First-principles data

With r2SCAN ΔSCF on r2SCAN+rVV10 geometries, we obtain for an As atom (bonded to 3 H, and to Si of the surface) of intact adsorbed AsH3 on clean (100) surface of silicon with p(2×2) ordering of buckled dimers (0.85 nm⁻² coverage) (remark: not checked against measurements; at best metastable, as a reacted form is lower) an As 3d5/2 chemical shift referenced to the arsenic atom bonded to 3 H in the free AsH3 molecule of -0.28 eV, an As 3d5/2 initial-state shift vs. As bound to 3 H in AsH3(g) of 2.55 eV and a final-state relaxation contribution to the As 3d5/2 chemical shift from arsenic bonded to 3 hydrogen atoms in the free AsH3 molecule of -2.83 eV.
Calculations on one gold atom on an unsupported GaSe monolayer with one selenium vacancy on the upper side with rev-vdW-DF2 on r2SCAN+rVV10 geometries (remark: the same calculation in r2SCAN+rVV10 missed its lab check) yield an E_bind at the most favourable binding site, free-atom reference, positive when bound of 3.08 eV and an energy relative to an adatom on the pristine sheet at its deepest site of -2.20 eV.